Computed values

## RuCl2(CO) adsorbed on Ru(0001) precovered with 9.8 O per nm², 1.02 nm² cell
RPBE//rev-vdW-DF2 results
remark: the same calculation in rev-vdW-DF2 missed its lab check on clean surfaces; the layer rearranges into a higher form than its reference, and a lower one may exist; an adsorbed state may be short-lived
shift in adsorption energy vs. the clean surface (positive if weaker): 1.84 eV

## Mo(C6H6)2 adsorbed on Mo(110) precovered with 11.4 O per nm², 1.75 nm² cell
rev-vdW-DF2 results
remark: this method missed its lab check on clean surfaces; includes a transfer of charge that depends on the cell, and is probably overstated; the layer has a lower arrangement that the search missed; it binds differently on the clean surface
shift in adsorption energy vs. the clean surface (positive if weaker): 0.19 eV